Calculated properties

| compound | system | theory | remark | result |
|---|---|---|---|---|
| one Bi atom adsorbed on free-standing monolayer h-BN with a six-atom (one-ring) hole whose 6 rim atoms are each capped by one H | - | HSE06+rVV10 on r²SCAN+rVV10 geometries | not checked against measurements; assumes that the spin changes freely | through-plane migration barrier across the sheet from the landing site 2.05 eV |
| breaking of the Ga-P bond in a cluster model of GaP, Ga(OH)<sub>2</sub>(H<sub>2</sub>O)-PH<sub>2</sub>, on reaction with OH⁻ in the aqueous phase | 4 further explicit waters, etchant at 1 mol/L, an alternative to the lowest path found, hydrolysis | LC-ωPBE-D3(BJ)/SMD//B3LYP-D4 | this method missed its lab check; the metal has fewer neighbors than in many solids, so may react far more easily than its film; the metal may hold too few waters; ωB97M-V's barriers on metals are below measured ones | activation free energy at 25 °C (largest rise from the reactants or any earlier minimum) 89.4 kJ/mol |
| polar o-phase (Pca21) HfO<sub>2</sub> (001) film with 3 layers of metal ions and vacuum on both sides | P ∥ c, OH⁻(ads) on the P+ face and H⁺(ads) on the P− face, 1 of each per 26 Å² cell | r²SCAN+rVV10 | not checked against measurements | mean bond length of oxygen with 2 cation neighbours on the positively polarised face 2.00 angstrom; mean QTAIM charge of O with 2 nearest-neighbour cations at the polarisation's positive face -1.29 e; mean bond length of oxygen with 4 cation neighbours on the positively polarised face 2.22 angstrom; mean QTAIM charge of O with 4 nearest-neighbour cations at the polarisation's positive face -1.35 e; average cation–OH bond length for 2-fold coordinated OH on the positive polar surface 2.22 angstrom; average Bader charge q<sub>B</sub> of OH bridging 2 cations on the positively polarised face -0.70 e |
| gaseous MoCpMe | name: (cyclopentadienyl)(methyl)molybdenum | ωB97M-V//ωB97X-D3(BJ) | - | electronic energy difference E(quintet) − E(triplet) 0.32 eV |
| gas-phase dissociative ionization e⁻ + ZnEt(OSiH3) → Zn(OSiH3)⁺ + C2H5 + 2 e⁻ | - | r²SCAN-D4//ωB97X-D3(BJ) | not checked against measurements | thermochemical threshold at 0 K 11.67 eV |
| gaseous CrOCl4⁺ | doublet, rearranged, cation of: tetrachlorooxochromium | ωB97X-D3(BJ) | - | R_Cr–O 1.501 angstrom; minimum interatomic separation between Cr and Cl 2.060 angstrom |
| H-terminated Si<sub>0.5</sub>Ge<sub>0.5</sub>(100)-(2×1) (one H per dimer atom) | C atom (in C5H9O2; bonded to 2 C and O) of reacted acetylacetone (enol) (turned into C5H9O2 (with H from the slab, on Si)), adsorption density 0.82 nm⁻² | HSE06 ΔSCF on r²SCAN+rVV10 geometries | not checked against measurements; one random arrangement of the alloy; other products may be lower | C 1s binding energy shift vs. gas-phase acetylacetone (reference C bonded to O and 2 C, bond lengths to non-H atoms 1.25, 1.43 and 1.50 Å) -2.36 eV |
| WO<sub>2</sub>F<sub>2</sub> on Si-terminated tetragonal WSi<sub>2</sub>(112) | - | RPBE//rev-vdW-DF2 | the same calculation in rev-vdW-DF2 missed its lab check | adsorption energy (negative values indicate binding) -1.80 eV; formation energy taking W(s), HF(g), H<sub>2</sub>O(g) and H<sub>2</sub>(g) as the reference states -2.82 eV |
| initially bare Cu(111), after adsorbing 4.6 O per nm² | reaction O(g) → O(surface), 0.66 nm² cell | RPBE//r²SCAN+rVV10 | r2SCAN+rVV10 missed its lab check | mean energy of reaction for building up this coverage from zero -4.07 eV |
| amorphous Ta<sub>2</sub>O<sub>5</sub> surface bearing 4.7 OH groups per nm² | reaction OH* + EtOH → OEt* + H2O (EtOH = ethanol), surface cell area 1.27 nm², p = 10 Pa | transition-state theory on r²SCAN+rVV10 | this method missed its lab check on sticking probabilities; one patch of a glass that a learned potential made; the slab has a lower form | log₁₀ of the net reaction rate per surface site (s⁻¹) at 150 °C, side reactions ignored 4.4; log₁₀ of the net reaction rate per surface site (s⁻¹) at 250 °C, side reactions ignored 4.1; log₁₀ of the net reaction rate per surface site (s⁻¹) at 350 °C, side reactions ignored 3.5; log₁₀ of the net reaction rate per surface site (s⁻¹) at 450 °C, side reactions ignored 3.1 |
| WC-type NTa | Ti substituting for Ta | PBEsol | not checked against measurements | relaxation volume -1.8 Å³; dE_f/dε for biaxial strain in the (001) plane, tension positive 48 meV/%; dE_f/dε (uniaxial stress ∥ [100], tensile ε > 0) 17 meV/% |
| clean (010) face of orthorhombic NiSi (Pnma, shortest axis b) | reacted Pt(MeCp)Me3 (split into C8H13Pt (on Si) and CH3 (on Si)), adsorption density 0.89 nm⁻² | r²SCAN on r²SCAN+rVV10 geometries | the thin slab distorts; the surface is metastable, as it has a lower form; other products may be lower | Φ (with adsorbate) 3.65 eV |
| splitting of surface-bound Al(CH<sub>3</sub>CH(CH<sub>2</sub>)CH<sub>3</sub>)Br into adsorbed Al(CH<sub>3</sub>CH(CH<sub>2</sub>)CH<sub>3</sub>) and one bromine adatom on an Al<sub>3</sub>Ta(110) slab terminated by aluminum | - | harmonic transition-state theory on r²SCAN+rVV10//rev-vdW-DF2 | the same calculation in rev-vdW-DF2 missed its lab check on barriers | log₁₀ of the forward rate constant k<sub>f</sub> (s⁻¹) at 200 °C 7.7; log₁₀ of the forward rate constant k<sub>f</sub> (s⁻¹) at 300 °C 8.6; log₁₀ of the forward rate constant k<sub>f</sub> (s⁻¹) at 400 °C 9.2; log10(k<sub>rev</sub>/s⁻¹) at 300 °C, per site at unit coverages 12.2 |
| amorphous In-Ga-Zn oxide (In:Ga:Zn = 2:3:1) | Zn atom (bonded to 6 O at 2.00 to 2.46 Å), defect-free, quenched sample 1 | r2SCAN | such values missed their lab check; a learned potential made the glass | ⁶⁷Zn quadrupole coupling constant (C_Q) 22.0 MHz; asymmetry parameter of the nuclear quadrupole interaction 0.50 |
| Ge–Ge bond oxidation in GeH<sub>2</sub>(GeH<sub>3</sub>)-GeH<sub>3</sub> (a germanium cluster model) by Cl<sub>2</sub> in aqueous solution | one-step oxidation pathway at c<sub>etchant</sub> = 1 M, model with 3 additional explicit H₂O | LC-ωPBE-D3(BJ)/SMD//B3LYP-D4 | this method missed its lab check; the change with temperature is unreliable; ωB97M-V's barriers for Ge and SiGe are far above those from measured etch rates | log10(k<sub>Eyring</sub>/s⁻¹) per bond at 80 °C with 1 mol/L etchant -6.3 |
| adsorbate-free W(110) against non-crystalline Si<sub>3</sub>N<sub>4</sub> with 4.3 NH<sub>2</sub> and 4.3 NH per square nanometre | initial uptake of dicarbonyl(methylcyclopentadienyl)(nitrosyl)molybdenum after the inhibitor acetylacetone (enol) (100 Pa; a full layer wherever it stays), at 10 Pa precursor | transition-state theory on rev-vdW-DF2//r²SCAN+rVV10 (no better than guessing on published processes) | this method missed its lab check on sticking probabilities; first steps on ideal surfaces, not a film's selectivity; one patch of a glass that a learned potential made; the slab has a lower form; this approach missed its lab check on selectivity; uptake on W(110) is rough | log10 of the ratio of the uptake rate on W(110) to that on Si<sub>3</sub>N<sub>4</sub> at 150 °C -1.7; log10 of the ratio of the uptake rate on W(110) to that on Si<sub>3</sub>N<sub>4</sub> at 250 °C -2.0; log10 of the ratio of the uptake rate on W(110) to that on Si<sub>3</sub>N<sub>4</sub> at 350 °C -2.7 |